Formula	Space group	Functional	Calculated VBM–CBM gap [eV]
K₂AsP₂	Fmmm, orthorhombic	HSE06	1.12
Cu₂Ga₂Te₃S	C2, monoclinic	HSE06 with spin-orbit coupling	1.32